Calculated properties

orthorhombic Nb5Ni (Cmmm) (at a pressure of 10 GPa) was studied in r2SCAN, where its density of states within about 0.2 eV of the Fermi energy equals 0.891 states/eV per atom.